Computed values

[MACE-MPA-0 (machine-learned potential)] SrBaSb (space group Imm2): heat of formation = -0.84 eV atom⁻¹